formula & symmetry & system & functional & remark & log10 of the chlorine solubility (atoms per host atom) at 100 °C & log10 of the chlorine solubility (atoms per host atom) at 400 °C & log10 of the chlorine solubility (atoms per host atom) at 800 °C \\
\hline
Ti & P63/mmc & interstitial Cl, under 1 bar each of HCl and H2, if no compound forms & PBEsol on rescaled r2SCAN geometries & not checked against measurements & -8.5 & -7.1 & -6.4 \\
tetragonal WSi$_{2}$ & I4/mmm & point defect Cl$_{\mathrm{i}}$, Cl$_{2}$ partial pressure of 1 bar, provided no compound precipitates & PBEsol on rescaled r2SCAN geometries & not checked against measurements & -115.0 & -65.9 & -43.1 \\
TaN & P-6m2 & interstitial Cl, Cl takes a site of N and pushes that atom out, under 1 bar of Cl2, if no compound forms & DFT-r2SCAN & not checked against measurements; the small cell strains the interstitial, raising its energy & -128.8 & -73.5 & -47.8 \\
cubic CoSi & P2$_{1}$3 & point defect Cl$_{\mathrm{i}}$, HCl/H$_{2}$ atmosphere at 1 bar per gas, in the absence of compound formation & PBEsol on rescaled r2SCAN geometries & not checked against measurements; the small cell strains the interstitial, raising its energy & -129.6 & -74.3 & -48.5 \\